Task: estimate the MACE-MPA-0 (machine-learned potential) result for Ge6Se5Te (space group C2/m).
Answer: V/N 23.8 Å³ per atom

Task: estimate the DFT (LDA) result for Sn2CuTe2F2 (space group P-4m2) (remark: doubtful).
Answer: density of states within about 0.4 eV of the Fermi energy 0.392 states/eV per atom